PET-MAD-S 1.6 (machine-learned potential) gives Cd₄SSe₂Te (P2/m, No. 10) (remark: without LO-TO splitting) a maximum zone-center phonon frequency (no LO-TO splitting) of 182 cm^-1. DFT-PBEsol gives BaSrSe₂O₆ (R3̄, No. 148) (remark: without LO-TO splitting) a maximum zone-center phonon frequency (no LO-TO splitting) of 768 cm^-1. DFT-PBEsol predicts that rhombohedral GeTe (remark: without LO-TO splitting) has a maximum zone-center phonon frequency (no LO-TO splitting) of 127 cm^-1. In the lab, GeTe (R3m) shows a highest zone-centre phonon of 140 cm⁻¹ (rhombohedral, A1 mode, Raman). DFT-PBEsol predicts that Zr₂AgCd (P4/mmm, No. 123) (remark: without LO-TO splitting) has a maximum zone-center phonon frequency (no LO-TO splitting) of 175 cm^-1. PET-OMAD-S (machine-learned potential) gives In₆GaAlAs₈ (R3m, No. 160) (remark: without LO-TO splitting) a maximum zone-center phonon frequency (no LO-TO splitting) of 348 cm^-1. DFT-r2SCAN gives MgScPtCu (F4̄3m, No. 216) (remark: without LO-TO splitting) a maximum zone-center phonon frequency (no LO-TO splitting) of 286 cm^-1. DFT-PBEsol gives Pb₆S₅ (C2/m, No. 12) (under biaxial strain of +2% in the (001) plane) (remark: without LO-TO splitting) a maximum zone-center phonon frequency (no LO-TO splitting) of 225 cm^-1. rev-vdW-DF2 predicts that Pb₃Sn₃S₂Se₄ (P3̄m1, No. 164) (remark: without LO-TO splitting) has a maximum zone-center phonon frequency (no LO-TO splitting) of 216 cm^-1. DFT-PBEsol predicts that KAg₂PSe₄ (I4̄2m, No. 121) (remark: without LO-TO splitting) has a maximum zone-center phonon frequency (no LO-TO splitting) of 400 cm^-1. DFT-HSE06 predicts that In₂SiO (R3̄m, No. 166) (remark: without LO-TO splitting) has a maximum zone-center phonon frequency (no LO-TO splitting) of 515 cm^-1. DFT-r2SCAN predicts that LaCu₂BiO₂S₂ (P4mm, No. 99) (lattice parameters set to LaCu₂BiO₂Se₂ values) (remark: without LO-TO splitting) has a maximum zone-center phonon frequency (no LO-TO splitting) of 434 cm^-1. DFT-PBEsol gives Pb6SSe5 (C2/m) (+0.5% biaxial strain in the (100) plane) (remark: without LO-TO splitting) a maximum zone-center phonon frequency (no LO-TO splitting) of 166 cm^-1. DFT (LDA) predicts that ScFe2In (Fm-3m) (remark: doubtful; without LO-TO splitting) has a maximum zone-center phonon frequency (no LO-TO splitting) of 267 cm^-1. DFT (LDA) gives ZnAt₂ (P4₂/nmc, No. 137) (remark: without LO-TO splitting) a maximum zone-center phonon frequency (no LO-TO splitting) of 203 cm^-1. PET-OMat-S (machine-learned potential) gives InBAl₃Sb₅ (Imm2, No. 44) (remark: without LO-TO splitting) a maximum zone-center phonon frequency (no LO-TO splitting) of 460 cm^-1. HSE06+D3(BJ) predicts that AlSeH (P1, No. 1) (remark: doubtful: the differences between the cells may be largely numerical noise or rounding; without LO-TO splitting) has a maximum zone-center phonon frequency (no LO-TO splitting) of 4300 cm^-1. DFT-PBEsol gives MgScZr (P4/nmm, No. 129) (remark: without LO-TO splitting) a maximum zone-center phonon frequency (no LO-TO splitting) of 247 cm^-1. SOGGA gives Cr3Si (Pm-3n) (remark: without LO-TO splitting) a maximum zone-center phonon frequency (no LO-TO splitting) of 434 cm^-1. PET-OMat-S (machine-learned potential) gives Zn₃MoO₆ (R3̄, No. 148) (remark: without LO-TO splitting) a maximum zone-center phonon frequency (no LO-TO splitting) of 765 cm^-1. DFT-HSE06 predicts that Sr₂CrNbO₆ (C2/m, No. 12) (+3% [010] uniaxial strain) (remark: not the ground state; without LO-TO splitting) has a maximum zone-center phonon frequency (no LO-TO splitting) of 844 cm^-1. DFT-r2SCAN predicts that Cr₂Mn (Cmcm, No. 63) (+1.6% (010) biaxial strain, out-of-plane dimension fixed) (remark: without LO-TO splitting) has a maximum zone-center phonon frequency (no LO-TO splitting) of 316 cm^-1. DFT-r2SCAN predicts that InGa₃N₄ (R3m, No. 160) (sheared by +2.25% between the [11̄00] and [112̄0] axes) (remark: without LO-TO splitting) has a maximum zone-center phonon frequency (no LO-TO splitting) of 729 cm^-1. DFT-HSE06 predicts that Rh₂Ni₂Mg₃In (Fmmm, No. 69) (under biaxial strain of +3% in the (100) plane) (remark: without LO-TO splitting) has a maximum zone-center phonon frequency (no LO-TO splitting) of 307 cm^-1. DFT-HSE06 gives SrPd₂GeP (I4mm, No. 107) (remark: without LO-TO splitting) a maximum zone-center phonon frequency (no LO-TO splitting) of 272 cm^-1.